{"formula": "α-cristobalite SiO2(101) with 4.9 Si-H per nm²", "case": "surface O atom (bonded to 2 Si; level with the surface's top heavy atom; one of 4 alike)", "xc": "PBEsol ΔSCF on r²SCAN+rVV10 geometries", "remark": "its lab check passed, but had no case like this", "oxygen 1s ionisation energy referred to the vacuum level and calibrated against one measured line [eV]": 537.81, "O 1s binding energy shift relative to the substrate peak [eV]": 0.11}
{"formula": "isolated neutral F–Ar atom pair", "case": "zero of energy at infinitely separated atoms, lowest electronic state obtained", "xc": "scalar-relativistic r²SCAN", "remark": "not checked against measurements", "interaction energy ΔE_int at 1.4 Å [eV]": 5.884, "interaction energy ΔE_int at 1.5 Å [eV]": 3.869, "interaction energy ΔE_int at 1.6 Å [eV]": 2.455, "interaction energy ΔE_int at 1.8 Å [eV]": 0.853, "interaction energy ΔE_int at 2 Å [eV]": 0.192, "interaction energy ΔE_int at 2.2 Å [eV]": -0.039}